Calculations on the reaction [C4H8O]* + Ru(chd)(CO)3 → [C4H8O]Ru(chd)(CO)2* + CO (Ru(chd)(CO)3 = tricarbonyl(1,3-cyclohexadiene)ruthenium) at a full inhibitor layer of butanal (bound by butanal → C4H8O*; 0.9 per nm²) on a-Si3N4 with 4.3 NH2/nm² and 4.3 NH/nm² (in-plane cell area 1.16 nm², pressure of the gas 10 Pa) with transition-state theory on optB88-vdW//r²SCAN+rVV10 (remark: not checked against measurements; a structure isn't fully relaxed; from a constrained structure, not a true saddle; its edge-sharing tetrahedra may be unusually reactive; one patch of a glass that a learned potential made; the slab has a lower form; with estimated vibrations) yield a log k (base 10, k in s⁻¹) for the surface reaction from the adsorbed state at 250 °C of -24.4. With ωB97M-V//ωB97X-D3(BJ), we obtain for the gas-phase dissociative electron attachment e⁻ + GeH3(NEtMe) → GeH2(NEtMe) + H⁻ (remark: not checked against measurements) a reaction threshold energy from thermochemistry at 0 K of 2.57 eV.